Computed values

Compound; Symmetry; Case; Functional; Remark; Surface formation energy [J/m²]; measured
Pd2PtCo3O6; No. 12; (100) facet, d_slab = 6.3 Å; PET-MAD-S 1.6 (machine-learned potential); -; 2.67; -
V2MoRu; No. 225; (110) facet, d_slab = 6.4 Å; DFT-PBEsol; -; 3.14; -
orthorhombic TaNi3; -; (100) facet, d_slab = 4.2 Å; PET-OMat-S (machine-learned potential); -; 2.25; -
MnCo2Au; No. 25; (110) facet, d_slab = 4.3 Å; DFT-PBE; -; 1.45; -
PbSnTe2; No. 123; (110) facet, d_slab = 12.7 Å; DFT-PBEsol; -; 0.22; -
fluorite-type NiSi2; -; (111) facet, d_slab = 12.5 Å; DFT-PBEsol; -; 1.21; -
Sc5InN6; C2/m; (100) surface, 6.8 Å film; DFT-PBEsol; -; 1.37; -
Pd2InAs; Pmn21; (100) surface, 5.3 Å film; DFT-r2SCAN; doubtful: it includes the strain energy of another functional's geometry; 1.07; -
α-SnS; No. 62; (110) facet, d_slab = 9.5 Å; MS2; -; 0.46; -
ordered NiGe0.5Si0.5; No. 31; (010) facet, d_slab = 15.8 Å; DFT-PBE; doubtful: it includes the strain energy of another functional's geometry; 1.62; -
PdCoO2 delafossite; -; (11-20) facet, d_slab = 7.2 Å; CHGNet 0.3.0 (machine-learned potential); -; 0.62; -
ZnSiCS; No. 160; (11-20) facet, d_slab = 9.9 Å; PBE+D3(BJ); doubtful: it includes the strain energy of another functional's geometry; 1.05; -
cubic Ag2O; No. 224; (111) facet, d_slab = 8.3 Å; DFT-r2SCAN; -; 0.66; -
face-centered cubic Cu; -; (111) facet, d_slab = 16.8 Å; DFT-r2SCAN; doubtful: it includes the strain energy of another functional's geometry; 1.49; Cu (Fm-3m): mean surface energy = 1.65 J/m² (solid-vapor)
Fe6Co5Ni; No. 65; (010) facet, d_slab = 5.9 Å; PET-OMat-S (machine-learned potential); -; 2.32; -
CoCu2; No. 139; (100) facet, d_slab = 6.1 Å; DFT-PBE; -; 2.21; -